Computed values

formula  space group  system  theory  change in volume [%]
IrTi8  I4/mmm  at 8 GPa  r²SCAN  -5.312
MoW3O12  I4mm  at 9 GPa  HSE06  -5.006
Pd6SbTe2  I4mm  at 10 GPa  r²SCAN  -7.568
D8m pentamolybdenum trisilicide  -  at 6 GPa  r²SCAN  -2.210
GaRe2C  P6_3/mmc  at 5 GPa  r²SCAN  -1.713
C3H12GaN  R3m  at 4 GPa  HSE06+D3  -19.65
Zn2IrMgO6  R3  at 5 GPa  r²SCAN  -2.700
CuAgCl6  R-3  at 1.5 GPa  r²SCAN  -5.133